First-principles data

According to mTASK, the (010) surface of TiBi2 (space group Fddd) (10.1 Å film) has a density of states within about 0.2 eV of the Fermi level of 0.542 states/eV per atom. At the DFT-r2SCAN level, a monoclinic Pd2InSb(010) slab (space group P2_1/c, monoclinic) (t_film = 9.4 Å) (remark: doubtful) shows a density of states within about 0.2 eV of the Fermi level of 0.474 states/eV per atom. At the N12 level, a (10-10) film of CuSe2 (about 10 Å thick, with Te for the outermost Se) shows a density of states within about 0.2 eV of the Fermi level of 0.509 states/eV per atom. According to DFT-PBEsol, the (010) surface of LaIrIn2 (space group Cmcm) (10.2 Å film) has a density of states within about 0.2 eV of the Fermi level of 0.610 states/eV per atom. According to DFT-r2SCAN, tetragonal Pt3Ni5 (space group P4/mmm, tetragonal) has a density of states within about 0.2 eV of the Fermi level of 1.093 states/eV per atom, a spin polarisation near the Fermi level of -67.48 %, a shear modulus (Hill average) of 94.18 GPa, a Young's modulus (Hill average) of 248.4 GPa, an elastic constant C11 of 366.4 GPa and an elastic constant C12 of 155.3 GPa. At the MS-PBEl level, hexagonal Zr3PtNi2Zn3 (space group P-62m, hexagonal) shows a density of states within about 0.2 eV of the Fermi level of 0.675 states/eV per atom. According to SOGGA, a tetragonal Cs3PtO4(100) slab (space group I4/mmm, tetragonal) (t_film = 16.8 Å) has a density of states within about 0.2 eV of the Fermi level of 1.500 states/eV per atom. According to DFT-HSE06, the (001) surface of MoRh2 (space group Pnma) (8.2 Å film) has a density of states within about 0.2 eV of the Fermi level of 0.491 states/eV per atom. According to GAM, trigonal Hf2Ni4ZnAl (space group P-3m1, trigonal) has a density of states within about 0.2 eV of the Fermi level of 0.668 states/eV per atom. At the DFT-r2SCAN level, a cubic CuAlGe(110) slab (space group F-43m, cubic) (t_film = 10.1 Å) shows a density of states within about 0.2 eV of the Fermi level of 0.328 states/eV per atom. At the DFT-HSE06 level, a monoclinic Fe2Pt2Pd5(010) slab (space group C2/m, monoclinic) (t_film = 5.7 Å) (remark: doubtful: the cells may be in different spin or electronic states, so their differences needn't come from the stated change) shows a density of states within about 0.2 eV of the Fermi level of 0.388 states/eV per atom, a spin polarisation near the Fermi level of -37.31 % and a largest spin moment on one atom of 3.845 μB. At the DFT-HSE06 level, the (110) surface of HfTi2V2N5 (space group I4/mmm) (8.5 Å film) shows a density of states within about 0.2 eV of the Fermi level of 0.363 states/eV per atom. According to DFT-PBEsol, a rhombohedral ScHfP2(11-20) slab (space group R-3m, rhombohedral) (t_film = 12.9 Å) has a density of states within about 0.2 eV of the Fermi level of 0.438 states/eV per atom. According to DFT-PBEsol, the (100) surface of MgScHf (space group P4/nmm) (6.3 Å film) (remark: doubtful) has a density of states within about 0.2 eV of the Fermi level of 1.390 states/eV per atom. At the WC level, a monoclinic La2AgF8(010) slab (space group C2/m, monoclinic) (t_film = 5.6 Å) shows a density of states within about 0.2 eV of the Fermi level of 0.377 states/eV per atom. According to DFT-r2SCAN, a tetragonal Hf4VN4(100) slab (space group I4/m, tetragonal) (t_film = 10.3 Å) has a density of states within about 0.2 eV of the Fermi level of 0.498 states/eV per atom. At the DFT-r2SCAN level, Nb2CrRu (space group P4/mmm) shows a density of states within about 0.2 eV of the Fermi level of 0.393 states/eV per atom and a mean Fermi velocity of 4.207 10⁵ m/s. At the HSE12 level, hexagonal ScZr8 (space group P6/mmm, hexagonal) shows a density of states within about 0.2 eV of the Fermi level of 0.377 states/eV per atom. At the rev-vdW-DF2 level, a free-standing 2D crystal of tetragonal TiBi (space group P4/nmm, tetragonal) (1 ML) shows a density of states within about 0.2 eV of the Fermi level of 0.814 states/eV per atom. At the DFT-PBEsol level, the (010) surface of MgLa2Pt2Al3 (space group Cm) (4.3 Å film) shows a density of states within about 0.2 eV of the Fermi level of 0.807 states/eV per atom. According to DFT-r2SCAN, a hexagonal Ti(10-11) slab (space group P6/mmm, hexagonal) (t_film = 20.5 Å) has a density of states within about 0.2 eV of the Fermi level of 1.064 states/eV per atom. At the r²SCAN+SOC level, an orthorhombic Mg3IrCu(001) slab (space group Cmcm, orthorhombic) (t_film = 8.9 Å) shows a density of states within about 0.2 eV of the Fermi level of 0.435 states/eV per atom. According to DFT-r2SCAN, a tetragonal SrMgPdGe2(100) slab (space group I-4m2, tetragonal) (t_film = 4.3 Å) (remark: doubtful) has a density of states within about 0.2 eV of the Fermi level of 0.480 states/eV per atom. According to DFT-PBEsol, a tetragonal Sn3Te(110) slab (space group P4/mmm, tetragonal) (t_film = 9.2 Å) (remark: doubtful) has a density of states within about 0.2 eV of the Fermi level of 0.536 states/eV per atom. According to BEEF-vdW, tetragonal TiNbMoZn (space group P4mm, tetragonal) has a density of states within about 0.2 eV of the Fermi level of 0.862 states/eV per atom and a mean Fermi velocity of 2.746 10⁵ m/s. According to DFT-HSE06, the (101) surface of Ta3B2 (space group P4/mbm) (7.2 Å film) has a density of states within about 0.2 eV of the Fermi level of 0.339 states/eV per atom. At the DFT (LDA) level, a film with its surfaces parallel to the (110) planes of ScPtSn (~9 Å thick) shows a density of states within about 0.2 eV of the Fermi level of 0.769 states/eV per atom. At the DFT-HSE06 level, an alpha-Co(0001) slab (space group P6_3/mmc, hexagonal) (t_film = 17.9 Å) (remark: doubtful: the cells may be in different spin or electronic states, so their differences needn't come from the stated change) shows a density of states within about 0.2 eV of the Fermi level of 0.278 states/eV per atom, a spin polarisation near the Fermi level of -21.03 % and a largest spin moment on one atom of 2.097 μB. At the DFT-HSE06 level, a monoclinic Ag2Al(001) slab (space group C2/c, monoclinic) (t_film = 4.6 Å) (remark: doubtful) shows a density of states within about 0.2 eV of the Fermi level of 0.325 states/eV per atom. At the HSE06+D3(BJ) level, a free-standing 2D crystal of monoclinic ZrSnS2Te2 (space group Pm, monoclinic) (5 layers thick) shows a density of states within about 0.2 eV of the Fermi level of 0.199 states/eV per atom. According to HSE12s, a tetragonal Fe4Ge(110) slab (space group I4/m, tetragonal) (t_film = 8.7 Å) has a density of states within about 0.2 eV of the Fermi level of 0.203 states/eV per atom, a spin polarisation near the Fermi level of -8.95 % and a largest spin moment on one atom of 3.326 μB. According to DFT (LDA), a cubic Li2CdGe(110) slab (space group Fm-3m, cubic) (t_film = 6.7 Å) has a density of states within about 0.2 eV of the Fermi level of 0.426 states/eV per atom.